Calculated properties

| Crystal | Symmetry | Case | Method | V/N [Å³/atom] |
|---|---|---|---|---|
| Ga3InZn2O8 | R-3m | - | r²SCAN | 11 |
| CsPSSe2 | Immm | -0.8% uniaxial strain along [100] | HSE | 36 |
| Hg3ZnSe3Te | Pm | - | HISS | 29 |
| ZnTeO4 | P2/c | +2.4% biaxial strain in the (010) plane | GGA-PBEsol | 11 |
| GaAl2As2Sb | I-4m2 | at 3 GPa | PET-OMat-S (machine-learned potential) | 25 |
| Hg2Pb3Se2Te3 | R3m | - | r²SCAN | 30 |
| Ga6Se5S | P3m1 | - | r2SCAN+D3(BJ)-ATM | 24 |
| GaSc2Y2N5 | Immm | - | PET-OMAD-S (machine-learned potential) | 12 |
| MnTiF6 | Fm-3m | +2% uniaxial strain along [111] | MACE-MPA-0 (machine-learned potential) | 16 |
| YTiPt | P4/nmm | - | PET-OMat-S (machine-learned potential) | 22 |
| Ti4AuC2Sb | P-6m2 | - | r²SCAN | 14 |
| TiHfN2 | Pmmn | - | PET-OMat-S (machine-learned potential) | 11 |
| AuAgTa2Zr2 | P4mm | - | SOGGA11 | 20 |
| WAs2 | C2/m | +0.5% biaxial strain in the (001) plane | GGA-PBEsol | 17 |
| ZnHgCd2S4 | P-4m2 | - | PET-OMAD-S (machine-learned potential) | 23 |
| Zn3Ag | P-6m2 | - | r²SCAN | 15 |
| GaAgGeSe4 | I-4 | - | WC | 25 |
| In2BNSb2 | Cm | - | GGA-PBEsol | 22 |
| Ni3CoAgNb | R3m | - | LDA | 12 |
| Ir2HfSc2 | P-3m1 | +1.5% uniaxial strain along [11-20] | r²SCAN | 20 |
| AlIn4AgSe8 | P-42m | - | LDA | 26 |
| GaPdSrBa | R3m | at 2 GPa | vdW-DF2 | 35 |
| Pd5Rh | P4/mmm | - | rev-vdW-DF2 | 15 |
| CaSrTe2 | R-3m | - | optB88-vdW | 35 |